Compound & Space group & System & Functional & Remark & Result & experiment \\
\hline
AgHg₂AlSe₄ & I4̄2m & Hg-site Ga, 1/8 substitution & DFT-LDA & doubtful: it includes the strain energy of another functional's geometry & substitutional energy -0.17 eV & - \\
ordered InP₀.₇₅As₀.₁₂₅Sb₀.₁₂₅ & Pm & neutral interstitial In, simulation box of 32 atoms & DFT (r2SCAN) & - & max. displacement of host atoms 0.330 Å & - \\
Fe3CoPtNi5 & Pm & - & TASK & - & net magnetization 1.48 μB/atom & - \\
Ti₃CN₂(100) surface & P4/nmm & 7.5-Å-thick slab & HSE12s & - & N(E) within ~0.2 eV of E_F 0.313 states/eV per atom & - \\
W₃SiO₈ & Immm & - & PET-OMAD-S (machine-learned potential) & - & θ_D from the mean sound velocity 464.6 K & - \\
MnFeGa₁₂ & Amm2 & Ga-site Si (next to 1 Fe and 10 Ga), 1/24 substitution & DFT (PBEsol) & doubtful: the cells may differ in a second way, such as a distortion that only some of them made, so their differences needn't come from the stated change & N(E) within ~0.4 eV of E_F 0.373 states/eV per atom & - \\
IrPdCoNiSi₂ & Pmm2 & - & DFT (PBEsol) & - & polycrystalline transverse sound velocity 2.724 km s⁻¹; θ_D from the mean sound velocity 396.1 K & - \\
BaPt₂Zn₄ & P4₂/mnm & Pt-site Au, 1/8 substitution & DFT (r2SCAN) & - & lattice parameter along the a axis 7.979 Å; unit-cell edge length c 4.098 Å; mean distance between the dopant and its 6 nearest neighbours 2.702 Å; ΔV_atom/V_atom 0.837 % & - \\
Mg₂SiO₄ (magnesium orthosilicate) & Cmc2₁ & Mg-site Re (4-fold site), 1/12 substitution & DFT (r2SCAN) & doubtful & maximum local spin moment 1.647 μ_B & - \\
V₇Ru & I4/mmm & - & vdW-DF2 & doubtful: it includes the strain energy of another functional's geometry & E_form -0.13 eV/atom & - \\
LaIrAl₂ & R3m & - & DFT (PBEsol) & - & E_form -0.67 eV/atom & - \\
ScCuOS(112̄0) surface & R3̄m & 5.4-Å-thick slab & DFT-LDA & - & electron affinity (EA) 3.75 eV & - \\
Sc2Co2Zn & - & (100) film, about 10 Å thick (on the ordered crystal's own axes), with Ni for the outermost Co & DFT (r2SCAN) & - & workfunction 3.86 eV & - \\
Ta₄Pt₅Zn & P4/mmm & - & PET-OMat-S (machine-learned potential) & - & shear modulus (VRH average) 105.6 GPa; VRH-averaged elastic modulus E 272.5 GPa; single-crystal elastic constant C11 418.1 GPa; single-crystal elastic constant C12 92.02 GPa; single-crystal elastic constant C13 141.2 GPa; single-crystal elastic constant C33 361.5 GPa & - \\
Pt5NiCu4 & P4/mmm & - & HSE12 & - & N(E) within ~0.2 eV of E_F 0.337 states/eV per atom; spin polarisation near the Fermi level -8.08 %; maximum local spin moment 1.432 μ_B & - \\
Mn₂Ag₁₃Bi₆O₁₈ & R3m & distant pair & SCAN+rVV10 & doubtful: it includes the strain energy of another functional's geometry & E_int of the pair (< 0 for attraction) 1.561 eV & - \\
Pt₃Ni & P6̄m2 & neutral Ni antisite on the Pt site (next to 12 Pt), simulation box of 36 atoms & DFT (r2SCAN) & - & average displacement of first-nearest-neighbor atoms away from the defect site -0.033 Å; max. displacement of host atoms 0.040 Å & - \\
FePdSb₄(010) surface & P2₁/c & 12.7-Å-thick slab & HISS & doubtful: it includes the strain energy of another functional's geometry & surface formation energy 0.63 J m⁻² & - \\
ordered Mg₀.₅Cd₀.₅Se(112̄0) surface & R3̄m & 3.9-Å-thick slab & DFT (r2SCAN) & - & average distance from each atom to its closest neighbor 2.533 Å; extent of the slab's atomic coordinates along the surface normal 2.390 Å; minimum nearest-neighbour distance 2.516 Å & - \\
half-Heusler TaIrGe(110) surface & - & 6.3-Å-thick slab & SG4 & doubtful: it includes the strain energy of another functional's geometry & surface formation energy 2.68 J m⁻² & - \\
In₂Al₂N₃P(112̄0) surface & P3m1 & 8.5-Å-thick slab & hybrid DFT (HSE06) & - & computed smallest valence-to-conduction band gap at the same k-point 0.991 eV & - \\
SiSTe & P2₁/c & ultrathin sheet, number of layers: 1 & r²SCAN+rVV10 & - & computed smallest valence-to-conduction band gap at the same k-point 2.488 eV & - \\
SrAgBi(110) surface & F4̄3m & 7.5-Å-thick slab & hybrid DFT (HSE06) & - & ionization energy 4.05 eV & - \\
karrooite (magnesium dititanate) & - & - & hybrid DFT (HSE06) & - & computed widest gap in the density of states around E_F 4.483 eV; computed E_gap (HOMO-LUMO) 4.483 eV & band gap = 3.4 eV (pseudobrookite) \\